Simulation summary

Task: estimate the r2SCAN+rVV10 result for the reaction O-H* + HfCl4 → O-HfCl3* + HCl (first ligand exchange) on hydroxylated monoclinic HfO2(001), with 7.6 bridging OH per nm² (1.06 nm² cell).
Answer: Hf–O distance for the bond formed in the reaction, in the product 1.98 angstrom

Q: What does r2SCAN+rVV10 give for MoCl5 adsorbed on a full inhibitor layer of ethanol (bound by EtOH → C2H5O* + ½ H2; 4.2 per nm²), less one molecule per cell, on clean Pt(111) surface (1.67 nm² cell)?
A: The nearest-neighbour distance from the molecule's Cl to surface Pt is 2.38 angstrom, the d(Mo_mol···O_inh), shortest is 2.24 angstrom, the Mo height of the precursor above the pristine layer's top heavy atom is 1.0 angstrom and the Q$_{Bader}$(adsorbate) is -0.66 e.

Q: What does r2SCAN give for interstitial O at the perfect screw dislocation in Si in Fd$\bar{3}$m, #227 (Burgers vector 1/2⟨110⟩, line along ⟨110⟩, core structure: glide set, reconstructed with a double period, one defect per 15.4 Å of line)?
A: The d$_{NN}$(O), bulk, q = 0 is 1.61 angstrom, the net charge on the oxygen atom from Löwdin population analysis, for the bulk defect with total charge 0 is -0.81 e and the relaxation volume in the bulk, charge state 0 is 12.3 Å3.

Task: estimate the transition-state theory on ωB97M-V//r2SCAN+rVV10 result for the reaction BuSH → SBu* + H* (by S-H scission; BuSH = butanethiol) on a-InGaZnO$_4$ with a surface OH coverage of 6.9 per nm² (1.16 nm² cell, gas at 10 Pa) (remark: r2SCAN+rVV10 missed its lab check on sticking probabilities; a lower path may exist; one patch of a glass that a learned potential made; the product can fall back, so it assumes a further step that takes 1 s; the slab has a lower form; with estimated vibrations).
Answer: log10 of net reaction events per site per second at 150 °C, disregarding competing reactions 2.3, log10 of net reaction events per site per second at 250 °C, disregarding competing reactions 1.7, log10 of net reaction events per site per second at 350 °C, disregarding competing reactions 0.3 and log10 of net reaction events per site per second at 450 °C, disregarding competing reactions -1.6

Task: estimate the r2SCAN result for V_OH defect (one H inside an O vacancy) in a-In-Ga-Zn-O with In:Ga:Zn = 10:1:1 (charge +1, with H bonded to In at 1.85 Å, In at 2.01 Å, and 2.58 Å from the nearest O) (remark: a learned potential made the glass; this method's wavenumbers just missed their lab check).
Answer: highest harmonic vibrational frequency of H 1463 cm-1 and Bader charge on H -0.46 e

Q: What does r2SCAN with HSE06 band edges + a polaron self-interaction correction give for a substitutional Si impurity at the Sn site in cassiterite (SnO$_2$) (remark: the host's gap may be too narrow)?
A: The E(1+/0) - E$_{VBM}$ is 0.73 eV and the E$_{CBM}$ - E(1+/0) is 2.13 eV.

Q: What does RPBE ΔSCF on r2SCAN+rVV10 geometries give for a Hf atom (bonded to 4 I, and to O and 2 Ru of the surface) of intact adsorbed HfI4 on Ru(0001) surface with a 1/4 ML p(2×2) oxygen adlayer in hcp hollow sites (coverage 0.99 per nm²) (remark: its lab check passed, but had no case like this; partly dissociated, with a bond stretched by over 18%; its calibration, in a metal, may not carry over; a bond of the surface opens; less sure for a transition metal in a compound)?
A: The hafnium 4f7/2 electron binding energy below the Fermi level after calibration against a single experimental peak is 15.42 eV.

Q: What does HSE06 (partly with r2SCAN force constants) + T-matrix and Boltzmann transport give for Mo at an interstitial site in zinc-blende GaAs (neutral) (remark: the same calculation in r2SCAN missed its lab check; from a small supercell, whose images affect the defect strongly)?
A: The defect concentration at which κ$_{latt}$(300 K) is 10% below its defect-free value is 7.1e+18 cm⁻³ and the defect concentration at which κ$_{latt}$(300 K) is 50% below its defect-free value is 1.1e+20 cm⁻³.

Q: What does transition-state theory on r2SCAN+rVV10 give for the reaction [C4H12NSi]* + Hf(NMe2)4 → NMe2* + [C4H12NSi]Hf(NMe2)3* (Hf(NMe2)4 = tetrakis(dimethylamido)hafnium) at a full inhibitor layer of bis(dimethylamino)dimethylsilane (bound by SiMe2(NMe2)2 → SiC4H12N* + C2H6N*; 1.3 per nm²) on clean W(110) surface (1.48 nm² cell, gas at 10 Pa) (remark: not checked against measurements; from a constrained structure, not a true saddle; the final products' energy is unknown; with estimated vibrations)?
A: The log10 of net reaction events per site per second at 150 °C, disregarding competing reactions is -32.9, the log10 of net reaction events per site per second at 250 °C, disregarding competing reactions is -27.9 and the log10 of net reaction events per site per second at 350 °C, disregarding competing reactions is -24.5.

Task: estimate the rev-vdW-DF2 result for Cu_n (n = 4) on an α-cristobalite SiO$_2$(101) slab with 4.9 surface Si-H bonds per nm² (lowest form found, unreacted with the surface) (remark: the same calculation in r2SCAN+rVV10 missed its lab check; rests on an intact structure that is metastable against reacting with the surface; a cluster changed between flat and heaped in this method).
Answer: −E$_{form}$ per atom of the adsorbed cluster, relative to isolated adatoms (positive = stable) 1.66 eV, energy to remove one atom from the cluster as an isolated adatom 2.74 eV, formation energy per metal atom (reference: bulk metal) 1.77 eV, per-atom atomization energy of the supported cluster, to free atoms and the bare surface 1.83 eV and dissociation energy into adsorbed 2-atom and 2-atom clusters 1.74 eV

Task: estimate the HSE06 result for Mg on Zr's site next to a vacancy of O in monoclinic ZrO2 in P21/c (in its lowest form at each charge) (remark: not checked against measurements).
Answer: relaxation volume in charge state -2 with the Fermi level at the valence band maximum -0.7 Å3, relaxation volume of the defect with charge -2, electron chemical potential at the CBM 0.5 Å3, strain derivative of the defect formation energy, dE_f/dε, for biaxial tension in the (001) plane, q = -2, E$_F$ at the VBM -90 meV/% and dE_f/dε (uniaxial stress ∥ [100], tensile ε > 0, q = -2, E$_F$ = E$_{VBM}$) -77 meV/%

Q: What does binary-encounter-Bethe (BEB) theory on Hartree-Fock orbitals with an ωB97M-V threshold give for gaseous Ni(CO)(PF3) (name: carbonyl(trifluorophosphine)nickel) (remark: not checked against measurements; its ionization threshold is unsure; Hartree-Fock's electronic state may differ from DFT's)?
A: The Maxwellian electron-impact ionization rate coefficient at T$_e$ = 2 eV is 2.2e-16 m³/s, the Maxwellian electron-impact ionization rate coefficient at T$_e$ = 3 eV is 1.5e-15 m³/s, the Maxwellian electron-impact ionization rate coefficient at T$_e$ = 5 eV is 9e-15 m³/s and the Maxwellian electron-impact ionization rate coefficient at T$_e$ = 10 eV is 5.2e-14 m³/s.

Q: What does r2SCAN give for Hf$_{0.5}$Zr$_{0.5}$O$_2$:Te (Pca2₁, Te on 12.5% of cation sites) (stress-free, one quasi-random Hf14Zr14Te4O64 cell, uniform polarization reversal with the polar and spacer layers swapping roles) (remark: not checked against measurements)?
A: The end-point energy difference of the switching path (final minus initial) at fixed dopant arrangement is 5.9 meV per formula unit and the c-axis spontaneous polarization, half the polarization change on switching is 42.3 μC cm⁻².

Task: estimate the r2SCAN+rVV10//rev-vdW-DF2 result for the reaction Rh(acac)2* → Rh(CH3C(O)CHC(CH2)O)(acac)* + H* on Si-terminated MnP-type RhSi(011) (axes b < a < c) (acac: acetylacetonate) (remark: this method puts whole depositions too far uphill).
Answer: reaction energy for separately adsorbed reactants and products 0.34 eV

Task: estimate the r2SCAN result for an O atom (bonded to 4 In; 2.52 Å from the defect) at interstitial H (charge -1; as H on metal; nearest metals In at 2.0 Å, In at 2.0 Å, In at 2.7 Å, In at 3.1 Å and In at 3.2 Å) in amorphous In-Zn-O with In:Zn = 5:1 (remark: not checked against measurements; a learned potential made the glass; usually not the lowest form at this charge; includes a lasting rearrangement of the glass; without the cell's charged background, about 0.2 eV higher per unit of positive charge; with the core hole its sign may differ).
Answer: initial-state O 1s core-level shift (CLS) from the mean O binding energy in the defect-free film 0.21 eV and O 1s binding energy shift in the initial-state approximation, relative to the same atom without the defect -0.23 eV

Task: estimate the r2SCAN+rVV10 result for Ni_2 cluster adsorbed on Al(111) (lowest form found, unreacted with the surface) (remark: this method missed its lab check).
Answer: −E$_{form}$ per atom of the adsorbed cluster, relative to isolated adatoms (positive = stable) 0.23 eV, energy to remove one atom from the cluster as an isolated adatom 0.46 eV, formation energy per metal atom (reference: bulk metal) 0.76 eV and per-atom atomization energy of the supported cluster, to free atoms and the bare surface 4.09 eV

Q: What does HSE06 at r2SCAN's lattice give for C on Si's site next to Sc on Si's site in 4H-SiC in P63mc (4H polytype, charge 0, Cs symmetry, local vibrational mode: the 3rd highest of 4, mostly of atoms other than the defect's C, in a phonon gap) (remark: its lab check passed, but had no case like this)?
A: The ν$_{harm}$ is 682 cm-1.

Task: estimate the r2SCAN+rVV10 result for MoOCl4 adsorbed on clean Cu(100) surface (1.01 nm² cell) (remark: a structure isn't fully relaxed).
Answer: change in the cell's dipole moment on adsorption (positive if its positive end points outward) -0.31 e Å, work-function shift on adsorption 0.47 eV, shift in the adsorption energy due to zero-point vibrations 0.01 eV and adsorption entropy from harmonic vibrational frequencies at 250 °C and 1 bar -181 J/(mol K)

Task: estimate the r2SCAN result for an O atom (bonded to 3 Ga at 1.87 to 1.89 Å) in amorphous Ga2O3 (defect-free, quenched sample 3) (remark: such values missed their lab check; a learned potential made the glass).
Answer: ¹⁷O C_Q 6.14 MHz and quadrupolar asymmetry parameter η$_Q$ 0.07

Q: What does r2SCAN+rVV10 with HSE06 band edges give for a substitutional Ni impurity at the B site in h-BN in P6$_3$/mmc, #194 (remark: this method missed its lab check on levels)?
A: The zero-phonon line for electron capture in charge state 0 is 2.78 eV, the lattice reorganization energy λ (e⁻ capture, initial q = 0) is 0.38 eV, the mean energy of the phonons coupled to electron capture by a center of charge 0 is 123 meV, the configuration-coordinate crossing-point barrier for electron capture by the 0 charge state is 3.83 eV and the emission FWHM at 300 K for electron capture in charge state 0 is 0.51 eV.

Task: estimate the PBEsol result for TiIrSi in Pnma, #62 (r2SCAN structure, axes b < a < c).
Answer: ballistic conductance per unit area across the (111) plane 0.420 ×10¹⁵ S/m²

Q: What does HSE06 give for a Ge dangling bond (backed by two Si and one Ge) near the interface of SiO2 on relaxed Si0.5Ge0.5(001) (0.9 Å into the Si0.5Ge0.5 from interface 1, total charge +1, reaction: Ge-H + H on an anion → bare Ge + H2) (remark: one path at one site in one model; the reactants have a lower arrangement; this method missed its lab check)?
A: The energy of the initial configuration referenced to the lone neutral dangling bond, a free H$_2$ molecule and a hole at the Si$_{0.5}$Ge$_{0.5}$ VBM is 0.18 eV.

Task: estimate the PBE0-D3(BJ) result for gaseous InF3(thf) (thf: tetrahydrofuran).
Answer: molecular dipole 6.74 D, HOMO level -9.19 eV, calculated HOMO-LUMO separation 7.42 eV, vibrational zero-point energy 327.1 kJ mol⁻¹, standard entropy S° at 298 K 457 J/(mol K) and ω of the strongest IR band (harmonic) 606 cm-1

Q: What does detailed balance with unit sticking on rev-vdW-DF2 give for Al(N(CH$_3$)$_2$)Cl$_2$* on Al-terminated γ-TiAl(110) (remark: this method missed its lab check on binding energies)?
A: The log10(k$_{des}$/s⁻¹) at 200 °C is -7.0, the log10(k$_{des}$/s⁻¹) at 300 °C is -2.7 and the log10(k$_{des}$/s⁻¹) at 400 °C is 0.4.